Simulation summary

| formula | symmetry | functional | electrons per atom (filled shells, Gd 5d) | band centre from the Fermi level (filled shells, Gd 5d) [eV] | electrons per atom (filled shells, Gd 4f) | band centre from the Fermi level (filled shells, Gd 4f) [eV] | electrons per atom (filled shells, Cu 3d) | band centre from the Fermi level (filled shells, Cu 3d) [eV] |
|---|---|---|---|---|---|---|---|---|
| Zn3Cu2Gd | P6/mmm, #191 | DFT-r2SCAN | 2.8 | -2.17 | 7.0 | -5.32 | 9.8 | -3.26 |